Simulation summary

Formula  Case  Method  Remark  Ionization potential (IP) [eV]
double perovskite Ca$_{2}$FeOsO$_{6}$  (010) face, 5.5 Å film  r2SCAN  doubtful: the run may have ended in a false, metastable or unconverged electronic or spin state  4.61